Calculated properties

rhombohedral Ca$_{2}$Au$_{14}$In$_{5}$ (R3, No. 146) / r2SCAN / formation energy -0.32 eV/atom